ScFe2Al10 (Cmcm, no. 63), 57Fe Mössbauer spectroscopy by r²SCAN -> Fe IS vs. α-Fe 0.22 mm/s, Mössbauer quadrupole splitting of iron -0.14 mm/s, electric field gradient Vzz at Fe -0.83 ×10²¹ V/m², iron electric field gradient (EFG) asymmetry parameter 0.57